PBEsol predicts that SnGe (space group F-43m) has a density of 5.565 g cm⁻³, a ⟨d_NN⟩ of 2.647 angstrom, an a-axis lattice constant of 6.113 angstrom and a minimum nearest-neighbour distance for Sn of 2.647 angstrom.